MgAl₂GeN₄ [Pm, No. 6], neutral native germanium interstitial, 32-atom simulation cell by PBEsol+D3 → computed largest Eg near the Fermi energy 1.275 eV, computed HOMO-LUMO gap 1.275 eV